Simulation summary

(111) face of silicon whose topmost atoms each carry a single hydrogen atom, surface Si atom (bonded to 3 Si, and to F of the adsorbate; level with the adsorbate-free surface's top heavy atom; one of 2 alike) beside reacted ClF3 (split into ClF (with no bond to the surface) and 2 × F (on Si)), surface coverage 0.87 nm⁻² by r2SCAN ΔSCF on r2SCAN+rVV10 geometries (remark: other products may be lower) => Si 2p3/2 XPS binding energy referred to the vacuum level of the surface before adsorption and calibrated to a single measured peak 105.06 eV, Si 2p3/2 BE shift from the substrate signal 1.06 eV, Si 2p3/2 core-level shift excluding final-state screening, relative to the same line of the substrate 0.67 eV, screening component of the substrate-referenced silicon 2p3/2 binding-energy shift 0.39 eV